Calculated properties

Compound  Space group  System  Theory  Remark  Result
Co4Pt3Pd2Ni  P4/mmm  (110) surface, 5.6 Å film  GGA-PBEsol  -  mean distance to the nearest neighbour 2.558 Å; distance between the film's outermost nuclei 3.775 Å; shortest distance between two atoms 2.502 Å
CrAl4  -  (101) surface slab, about 12 Å thick ({215} on the underlying tetragonal axes), with In for the outermost Al  GGA-PBEsol  doubtful  spin polarisation near the Fermi level -7.73 %
Hf2Pt9Ga  P4/mmm  neutral Hf-site vacancy (VHf), 24-atom cell  optB88-vdW  -  density of states within about 0.4 eV of the Fermi level 0.643 states/eV per atom
Cs2Na2LiBr5  C2/m  -  r²SCAN  doubtful: the cell and its end members may not have kept one structure  energy of mixing from Cs2Li3Br5 and Cs2Na3Br5 in the C2/m structure 35.64 meV/atom
SnSi  P2_1  -  MACE-MPA-0 (machine-learned potential)  -  volume 24.0 Å³/atom
TiMnRuSi  F-43m  -  r²SCAN  -  lattice constant a 5.870 Å
VMn2As  Fm-3m  (110) surface, 4.0 Å film  r²SCAN  doubtful  net magnetic moment 1.05 μB/atom
SrCaBi2O6  R3  -  GGA-PBEsol  doubtful  static dielectric constant 36.1
LiAg2BiCl6  R3  neutral Ag-site vacancy (VAg) (site 2 of 2), 30-atom cell, from the pure elements  mBEEF  doubtful: it includes the strain energy of another functional's geometry  formation energy 1.27 eV
ScHfTe4  P2/m  sheet, 1 layer  HSE06+D3(BJ)  -  work function 5.89 eV
TaNi2Al5  I4/mmm  (100) surface, 9.8 Å film  SG4  -  density of states within about 0.2 eV of the Fermi level 0.363 states/eV per atom
SrScPO  Pmc2_1  neutral O-site vacancy (VO), 32-atom cell  r²SCAN  -  largest shift of a host atom 0.121 Å